DFT results

When triclinic cadmium magnesium zinc oxide (Cd4Mg3ZnO8) in P1, No. 1 is calculated with DFT-r2SCAN, the E_mix (ref. CdZnO2 and CdMgO2, both Cm) is -0.783 meV per atom.